When BaLaS$_2$F [No. 129] is calculated with GGA-PBEsol, the volume is 25.3 Å³/atom.
We ran r²SCAN on LaNi$_2$In [No. 194] and found that its volume is 20.0 Å³/atom.